[PBEsol, Reuss's bound at 300 K] PrAcI6 (P-6): BR (300 K, PBEsol) = 21 GPa
[PBEsol, Reuss's bound at 300 K] La₂SnTe₃ (#137): BR (300 K, PBEsol) = 54.1 GPa
[PBEsol, Reuss's bound at 300 K] hexagonal elpasolite Cs2NaAlF6 (R-3m): BR (300 K, PBEsol) = 32 GPa